Within r2SCAN+rVV10, pristine CoSi2(111) slab with Si-Co-Si trilayer termination after Br adsorption at 8.2 per nm² (1.10 nm² surface cell) is found to have a mean QTAIM (Bader) atomic charge of added Br bonded to 1 Si of -0.66 e and a mean Br-Si bond distance for added Br coordinated to 1 Si of 2.209 Å.
Within r2SCAN+rVV10, α-quartz SiO2(10-10) with 7.6 vicinal silanols per nm², after replacing 2.3 OH per nm² by F (1.31 nm² surface cell) is found to have a mean QTAIM (Bader) atomic charge of added F bonded to 1 Si of -0.86 e and a mean F-Si bond distance for added F coordinated to 1 Si of 1.578 Å.
initially bare Rh(100), after adsorbing 27.9 F per nm² (1.15 nm² cell) was studied in r2SCAN+rVV10 (remark: a rebuilt layer, which a real surface needn't reach; its electronic state is in doubt; r2SCAN+rVV10's magnetism here may be an artefact), where its mean QTAIM (Bader) atomic charge of added F bonded to 2 Rh equals -0.57 e and its mean F-Rh bond distance for added F coordinated to 2 Rh equals 2.025 Å.
S adsorbed on clean Ag(111), coverage 1.2 nm⁻² (0.86 nm² surface cell) was studied in r2SCAN+rVV10, where its mean Bader charge on adsorbed S coordinated to 3 Ag at the fcc site equals -0.61 e and its mean S–Ag bond distance for S adsorbed in an fcc hollow and coordinated to 3 Ag equals 2.440 Å.
S adsorbed on clean Nb(110), coverage 3.3 nm⁻² (0.92 nm² surface cell) was studied in r2SCAN+rVV10, where its mean QTAIM (Bader) atomic charge of added S bonded to 4 Nb equals -1.08 e and its mean S-Nb bond distance for added S coordinated to 4 Nb equals 2.601 Å.
Br adsorbed on clean Mo(211), coverage 4.1 nm⁻² (0.97 nm² surface cell) was studied in r2SCAN+rVV10 (remark: r2SCAN+rVV10's magnetism here may be an artefact), where its mean QTAIM (Bader) atomic charge of added Br bonded to 2 Mo equals -0.55 e and its mean Br-Mo bond distance for added Br coordinated to 2 Mo equals 2.596 Å.
Within r2SCAN+rVV10, initially clean amorphous InGaZnO4 after adsorption of 3.4 HF/nm² (1.16 nm² surface cell) (remark: a rebuilt layer, which a real surface needn't reach; one patch of a glass that a learned potential made) is found to have a mean QTAIM (Bader) atomic charge of added F bonded to 1 Ga of -0.75 e and a mean F-Ga bond distance for added F coordinated to 1 Ga of 1.764 Å.
hydroxylated α-Al2O3(1-102), with 4.1 terminal OH and 4.1 bridging OH per nm², after replacing 8.2 OH per nm² by F (1.22 nm² surface cell) was studied in r2SCAN+rVV10 (remark: a rebuilt layer, which a real surface needn't reach; the starting surface has a lower form), where its mean QTAIM (Bader) atomic charge of added F bonded to 2 Al equals -0.90 e and its mean F-Al bond distance for added F coordinated to 2 Al equals 1.822 Å.